Ga2MgSrZn (space group I-4m2) | WC | D(E) averaged from about 0.2 eV below to about 0.2 eV above EF: 0.391 states/eV per atom
TiWTaC3 (space group Imm2) | HSE06 (remark: doubtful: it includes the strain energy of another functional's geometry) | ΔEf: -0.6 eV/atom
gamma titanium aluminide | r²SCAN | D(E) averaged from about 0.2 eV below to about 0.2 eV above EF: 0.790 states/eV per atom | average Fermi velocity: 4.109 10⁵ m/s | intraband plasma frequency ωp (isotropic average): 4.987 eV | ħω_p,ab: 5.187 eV | unscreened plasma frequency along c: 4.563 eV | ρ × λ (directional average): 9.178 10⁻¹⁶ Ω m²
InBi (indium bismuthide) (space group P4/nmm), +2.25% shear strain between [100] and [001] | WC | average Fermi velocity: 6.465 10⁵ m/s
H2I4KTl (space group I422) | vdW-DF2 | average volume per atom: 37 A^3/atom
Al2CO (aluminum monoxycarbide) (space group I-42d) | PBEsol | C13: 121.4 GPa | C33: 263.8 GPa | C44: 121.0 GPa | νH: 0.290
ordered Sn0.5Ge0.5O2 (space group Cmmm) | PET-OMAD-S (machine-learned potential) | polycrystalline shear modulus in the Voigt-Reuss-Hill approximation: 101.8 GPa | VRH Young's modulus: 262.2 GPa | νH: 0.288 | longitudinal acoustic velocity (polycrystalline average): 7.219 km/s | polycrystalline transverse sound velocity: 3.939 km/s | Debye temperature from elastic constants: 592.3 K
Mg3CuAl3Si2 (space group P-62m) | PET-OMat-S (machine-learned potential) | C44: 39.43 GPa | νH: 0.268 | longitudinal acoustic velocity (polycrystalline average): 6.595 km/s | polycrystalline transverse sound velocity: 3.715 km/s | Debye temperature from elastic constants: 477.9 K
NbRh2Zn (space group P4/mmm) | LDA (VWN) | D(E) averaged from about 0.2 eV below to about 0.2 eV above EF: 0.792 states/eV per atom | average Fermi velocity: 4.791 10⁵ m/s
AlCo2Mn (space group Fm-3m) | HISS | theoretical band gap: 0.0 eV
CaMn2P2 (space group P-3m1), -0.75% uniaxial strain along [0001] | HSE06 | magnetic moment: 2.0 Bohr magnetons per atom
AuLa2LiO2Te2 (space group P-4m2) | r2SCAN+D4 | static εr: 20
ordered Mg0.6Zn0.4Te (space group I-4m2), +2.25% uniaxial strain along [001] | r²SCAN | strain energy Es: 1.638 meV atom⁻¹ | stress along the uniaxial loading direction (positive for tension): 0.760 GPa
Bi2InS3Sc6 (space group C2/m) | r²SCAN | softest optical mode frequency at q = 0 (negative if unstable): 37.18 cm-1
Ba4OP2 (space group Cmce) | PBEsol | average volume per atom: 31 A^3/atom
MgSbSr (space group I4/mmm) | HSE06 | theoretical band gap: 0.0 eV
Ag2CaSnTe4 (space group I-42m) | PBEsol | theoretical minimum direct energy gap: 0.538 eV
OS2Sr3 (space group P-3m1) | r²SCAN | average volume per atom: 24 A^3/atom
Al2AsIn2N2P (space group Pmm2), +1% biaxial strain in the (100) plane | r²SCAN | distance from aluminum to the furthest atom in its first coordination sphere: 1.998 Å | (100) out-of-plane strain: -0.798 %
Pt2SSe5Ta (space group P3m1), +1.6% biaxial strain in the (0001) plane, other dimensions held | HSE06+D3(BJ) | theoretical band gap: 0.0 eV
MnNa2S4Sn (space group I-4) | PBEsol (remark: doubtful: it relaxed to a cell whose proportions differ from the given one's by over 8%) | average volume per atom: 25 A^3/atom
Pt2Zr3 (space group P-3m1) | PBEsol | average volume per atom: 21 A^3/atom
SeTe2 (space group P1), +0.5% biaxial strain in the (001) plane | rVV10 | softest optical mode frequency at q = 0 (negative if unstable): 46.04 cm-1
Ir2MoTi3 (space group Cmmm) | PBEsol | D(E) averaged from about 0.2 eV below to about 0.2 eV above EF: 0.434 states/eV per atom | polycrystalline shear modulus in the Voigt-Reuss-Hill approximation: 102.4 GPa | VRH Young's modulus: 267.9 GPa | intraband plasma frequency ωp (isotropic average): 3.846 eV | ρ × λ (directional average): 15.60 10⁻¹⁶ Ω m² | νH: 0.308